Simulation summary

| Formula | Space group | Method | Result | expt. |
|---|---|---|---|---|
| triclinic C11H12O5N2 | P1 | r²SCAN+rVV10 shifted to the HSE06 gap | refractive index at 589 nm (at 39° from b) 1.60; refractive index at 589 nm (at 31° from a) 1.82; refractive index at 589 nm (at 24° from c) 1.87 | - |
| trigonal KLa(SO4)2·H2O | P3_221 | r²SCAN shifted to the HSE06 gap | refractive index at 589 nm (across c) 1.56; refractive index at 589 nm (along c) 1.60 | KLa(SO4)2(H2O) (P21/c): refractive index = 1.55 (single crystal, at 591 nm, least principal value, 298 K), refractive index = 1.608 (single crystal, at 488 nm, greatest principal value, 298 K) |
| monoclinic Ca6Ge2O | P2_1/c | r²SCAN shifted to the HSE06 gap | refractive index at 589 nm (along b) 3.81; refractive index at 589 nm (at 56° from a) 3.88; refractive index at 589 nm (at 21° from c) 3.88 | - |
| monoclinic Cs3Sc2NpS6 | C2/m | r²SCAN+rVV10 shifted to the HSE06 gap | refractive index at 589 nm (perpendicular to the ab plane) 2.32; refractive index at 589 nm (at 11° from b) 2.73; refractive index at 589 nm (at 11° from a) 2.77 | - |
| trigonal K3RuCl2F6 | P-3m1 | r²SCAN shifted to the HSE06 gap | refractive index at 589 nm (across c) 2.44; refractive index at 589 nm (along c) 1.73 | - |
| monoclinic C14H20N2S2 | P2_1/c | r²SCAN+rVV10 shifted to the HSE06 gap | refractive index at 589 nm (at 9° from a) 1.74; refractive index at 589 nm (nearly perpendicular to the ab plane) 1.95; refractive index at 589 nm (along b) 1.97 | - |
| monoclinic Li3Rh2NpS6 | C2/m | r²SCAN shifted to the HSE06 gap | refractive index at 589 nm (at 5° from a) 2.93; refractive index at 589 nm (along b) 3.02; refractive index at 589 nm (nearly perpendicular to the ab plane) 2.85 | - |
| C16H9NO6 | Pc | r²SCAN+rVV10 shifted to the HSE06 gap | refractive index at 589 nm (along b) 1.88; refractive index at 589 nm (nearly perpendicular to the bc plane) 1.99; refractive index at 589 nm (at 4° from c) 2.18 | - |
| UOCl4 | I4/m | r²SCAN+rVV10 shifted to the HSE06 gap | refractive index at 589 nm (across c) 2.22; refractive index at 589 nm (along c) 2.02 | - |
| monoclinic SrAsH | P2_1/m | r²SCAN shifted to the HSE06 gap | refractive index at 589 nm (at 39° from a) 2.78; refractive index at 589 nm (along b) 2.94; refractive index at 589 nm (at 32° from c) 2.97 | - |
| C8H8N2S2 | P21/c | r²SCAN+rVV10 shifted to the HSE06 gap | refractive index at 589 nm (at 21° from a) 1.72; refractive index at 589 nm (along b) 2.18; refractive index at 589 nm (at 14° from c) 2.26 | - |
| triclinic P4S10 | P-1 | r²SCAN+rVV10 shifted to the HSE06 gap | refractive index at 589 nm (nearly perpendicular to the bc plane) 2.43; refractive index at 589 nm (at 32° from c) 2.44; refractive index at 589 nm (at 34° from b) 2.46 | - |
| trigonal SrCaCoF6 | P-31c | r²SCAN+U shifted to the HSE06 gap | refractive index at 589 nm (across c) 1.46; refractive index at 589 nm (along c) 1.44 | - |
| rhombohedral NaCeON | R-3m | r²SCAN shifted to the HSE06 gap | refractive index at 589 nm (across c) 3.01; refractive index at 589 nm (along c) 2.76 | - |
| triclinic Cu(NO3)2 | P-1 | r²SCAN+rVV10 shifted to the HSE06 gap | refractive index at 589 nm (at 8° from c) 1.55; refractive index at 589 nm (at 53° from b) 1.97; refractive index at 589 nm (at 24° from a) 2.09 | - |
| orthorhombic BaCuScSe3 | Cmcm | r²SCAN shifted to the HSE06 gap | refractive index at 589 nm (along a) 3.01; refractive index at 589 nm (along b) 2.90; refractive index at 589 nm (along c) 3.11 | - |
| Li2Ba6Pb3(P4O13)2(P2O7)2 | P-1 | r²SCAN shifted to the HSE06 gap | refractive index at 589 nm (at 31° from b) 1.71; refractive index at 589 nm (at 37° from c) 1.72; refractive index at 589 nm (at 45° from a) 1.73 | - |
| monoclinic RbPbSbO4 | P2_1/m | r²SCAN shifted to the HSE06 gap | refractive index at 589 nm (perpendicular to the ab plane) 1.83; refractive index at 589 nm (along b) 1.87; refractive index at 589 nm (along a) 1.88 | - |
| Pm2MgTiO6 | P21/c | r²SCAN shifted to the HSE06 gap | refractive index at 589 nm (at 22° from c) 2.10; refractive index at 589 nm (along b) 2.13; refractive index at 589 nm (at 13° from a) 2.14 | - |
| CsTlPu2Cl8 | P2/m | r²SCAN+rVV10 shifted to the HSE06 gap | refractive index at 589 nm (at 28° from a) 1.66; refractive index at 589 nm (along b) 1.73; refractive index at 589 nm (at 26° from c) 1.76 | - |
| orthorhombic K2TlNpO5 | Immm | r²SCAN shifted to the HSE06 gap | refractive index at 589 nm (along a) 2.06; refractive index at 589 nm (along b) 2.09; refractive index at 589 nm (along c) 2.02 | - |
| CuIrS2 | P2/m | r²SCAN shifted to the HSE06 gap | refractive index at 589 nm (at 6° from a) 3.84; refractive index at 589 nm (along b) 4.25; refractive index at 589 nm (nearly perpendicular to the ab plane) 4.07 | - |
| rhombohedral Ni3TiSb2(PO4)6 | R3 | r²SCAN+U shifted to the HSE06 gap | refractive index at 589 nm (across c) 1.88; refractive index at 589 nm (along c) 1.98 | - |
| tetragonal DyCrO4 | I4_122 | r²SCAN+U shifted to the HSE06 gap | refractive index at 589 nm (across c) 2.45; refractive index at 589 nm (along c) 2.61 | - |
| tetragonal Fr2PbF4 | I4/mmm | r²SCAN shifted to the HSE06 gap | refractive index at 589 nm (across c) 1.69; refractive index at 589 nm (along c) 1.68 | - |
| monoclinic C6H9N3O5S | Cc | r²SCAN+rVV10 shifted to the HSE06 gap | refractive index at 589 nm (at 24° from c) 1.58; refractive index at 589 nm (along b) 1.78; refractive index at 589 nm (at 41° from a) 1.80 | - |
| tetragonal Rb2UI2Cl4 | I4/mmm | r²SCAN+U shifted to the HSE06 gap | refractive index at 589 nm (across c) 1.76; refractive index at 589 nm (along c) 1.81 | - |
| monoclinic Tl5AcSe4 | C2/m | r²SCAN+rVV10 shifted to the HSE06 gap | refractive index at 589 nm (nearly perpendicular to the bc plane) 3.68; refractive index at 589 nm (along b) 3.90; refractive index at 589 nm (at 7° from c) 3.95 | - |
| monoclinic Ca7NbSi2N9 | P2_1/m | r²SCAN shifted to the HSE06 gap | refractive index at 589 nm (at 21° from c) 2.31; refractive index at 589 nm (at 19° from a) 2.37; refractive index at 589 nm (along b) 2.41 | - |
| titanite-type CaGe2O5 | C2/c | r²SCAN shifted to the HSE06 gap | refractive index at 589 nm (along a) 1.82; refractive index at 589 nm (perpendicular to the ab plane) 1.85; refractive index at 589 nm (along b) 1.86 | - |
| orthorhombic CaLaAgSe3 | Cmcm | r²SCAN+rVV10 shifted to the HSE06 gap | refractive index at 589 nm (along a) 2.87; refractive index at 589 nm (along b) 2.89; refractive index at 589 nm (along c) 2.82 | - |
| monoclinic SrWO4 | P2_1/c | r²SCAN shifted to the HSE06 gap | refractive index at 589 nm (along b) 1.87; refractive index at 589 nm (nearly perpendicular to the ab plane) 1.88; refractive index at 589 nm (at 7° from a) 1.93 | SrWO4 (I41/a): refractive index = 1.8618 (at 589 nm, in the basal plane) |